compound & symmetry & system & theory & remark & result \\
\hline
SrPt2Zn3 & P6/mmm & La substituting for Sr, 1 in 6 & r²SCAN & - & unit-cell edge length a 5.558 Å; c 4.105 Å; mean distance between the dopant and its 18 nearest neighbours 3.355 Å; change in average atomic volume -0.197 % \\
NbIr & P4/mmm & W substituting for Ir, 1 in 16 & r²SCAN & - & unit-cell edge length a 2.873 Å; c 3.870 Å; mean distance between the dopant and its 12 nearest neighbours 2.885 Å; change in average atomic volume 0.806 % \\
MgHf3Pd4 & P4/mmm & - & r²SCAN & - & unit-cell edge length a 4.674 Å; c 6.485 Å \\
HfZr$_{2}$MoC$_{4}$ & R3m, no. 160 & W substituting for Mo (W$_{Mo}$), 1 in 4 & r²SCAN & doubtful: the cells may differ in a second way, such as a distortion that only some of them made, so their differences needn't come from the stated change & unit-cell edge length a 3.259 Å; c 31.78 Å; mean distance between the dopant and its 6 nearest neighbours 2.219 Å; change in average atomic volume 0.330 % \\
V$_{3}$B$_{2}$ & P4/mbm, no. 127 & Te substituting for B (Te$_{B}$), 1 in 12 & r²SCAN & - & unit-cell edge length a 5.818 Å; c 3.070 Å; average distance from the dopant site to its nearest neighbor 2.178 Å; change in average atomic volume 6.393 % \\
LaYBiTe & R3m & - & r²SCAN & - & unit-cell edge length a 4.538 Å; c 22.18 Å \\
YHfZn$_{2}$ & P4/mmm, no. 123 & Li substituting for Zn (Li$_{Zn}$), 1 in 16 & r²SCAN & - & unit-cell edge length a 3.399 Å; c 6.907 Å; mean distance between the dopant and its 13 nearest neighbours 3.097 Å; change in average atomic volume 0.351 % \\
Ti$_{5}$MnRh$_{4}$ & P4/mmm, no. 123 & - & r²SCAN & - & unit-cell edge length a 2.985 Å; c 16.13 Å; theoretical density 8.156 g cm⁻³; mean nearest-neighbor separation 2.624 Å; minimum interatomic distance 2.547 Å \\